* Ag1 Ga4 Ni1 (space group P4/mmm, #123), uniaxial strain ε = -3% along [001]: PBEsol average DOS within approximately ±0.2 eV of the Fermi level 0.332 states/eV per atom, uniaxial tensile stress (negative in compression) -1.507 GPa
* Ir1 Mo1 O6 Ru1 (space group P-3m1, #164), 0% unlike-species pairs, P-3m1 ordering: r2SCAN V/N 9.7 Å³/atom
* TaCuTe5 (space group Cmcm): LDA (remark: doubtful) average DOS within approximately ±0.4 eV of the Fermi level 0.402 states/eV per atom
* P1 Ta1 (space group Cmcm, #63): v2-sregTM R at 589 nm 51.49 %, 589 nm refractive index 3.433, absorption index k at 589 nm 2.942, 193 nm refractive index 2.172, absorption index k at 193 nm 2.449
* Cu3 Ni2 Ru1 (space group Pm, #6), +2% equibiaxial strain in (010), other strain components zero: HSEsol calculated energy band gap 0.00 eV
* Ti3HfCN3 (space group P4/mmm): rVV10 formation energy -1.53 eV/atom
* LiCd2ScTe4 (space group I-42m): PBEsol V/N 33.3 Å³/atom
* Co3 Y4 Zn1 (space group Pmm2, #25), biaxial ε∥ = +1%, (010) plane: r2SCAN (remark: doubtful: it relaxed to a cell whose proportions differ from the given one's by over 8%) net magnetization 0.22 Bohr magnetons per atom
* Al5 As3 Se3 (space group Pmm2, #25), at a pressure of 1 GPa: SCAN+rVV10 hole effective mass (harmonic mean over directions) 0.936 m_0
* C3 Zr2 (space group Cmcm, #63): r²SCAN+rVV10 V/N 11.7 Å³/atom
* β-W, uniaxial strain ε = -2% along [111]: LAK (remark: doubtful: the k-mesh, or the interpolation on it, may be too coarse) average DOS within approximately ±0.2 eV of the Fermi level 0.294 states/eV per atom
* O6 Sr2 Ti1 Zr1 (space group P4/mmm, #123), lattice parameters set to Ca2ZrTiO6 values: r2SCAN mean NN distance 2.122 Å, average Sr-site bond length (12 nearest neighbors) 2.827 Å
* Nb3 S5 Se3 Sn1 (space group P3m1, #156): rev-vdW-DF2 V/N 21.1 Å³/atom
* Al1 Co5 (space group P-62m, #189): r2SCAN net magnetization 1.38 Bohr magnetons per atom
* MoCr2C (space group Cmcm), -1.5% uniaxial strain along [100]: r2SCAN average DOS within approximately ±0.2 eV of the Fermi level 0.707 states/eV per atom, E_strained − E_unstrained 2.887 meV atom⁻¹, uniaxial tensile stress (negative in compression) -5.599 GPa
* C4 O1 S5 (space group Pc, #7), at a pressure of 8 GPa: HSE06+D3 calculated Eg (direct) 2.018 eV, hole effective mass (harmonic mean over directions) 1.120 m_0
* C8H26Al2N4 (space group P-1): HSE06+D3(BJ) electron band mass 1.11 m_0
* Cs2InSb (space group P21/m), +0.5% uniaxial strain along [010]: HSE06 longest In–neighbour distance in the first coordination sphere 2.936 Å, mean transverse strain ε_trans -0.114 %
* Al3 N6 Sc2 Y1 (space group Cm, #8): PBEsol formation energy -1.50 eV/atom
* Ga1 Hg1 Sb1 Se1 (space group R3m, #160): PBEsol (remark: without LO-TO splitting) highest phonon wavenumber at q = 0 (without LO–TO splitting) 227 cm-1
* S2 V1 (space group P63/mmc, #194): PBEsol+DMFT largest long-lived d-shell local moment in the paramagnetic state 0.444 μ_B, max. instantaneous d moment 1.819 μ_B, QP mass enhancement 1.398
* Al3 Rh2 Ru1 (space group P4/mmm, #123): MACE-MPA-0 (machine-learned potential) formation energy -0.99 eV/atom
* Cd4 Hg1 S5 (space group I-4, #82): optB88-vdW V/N 25.5 Å³/atom
* RbTlCu2H4 (space group F-43m): RPA@r²SCAN formation energy 0.08 eV/atom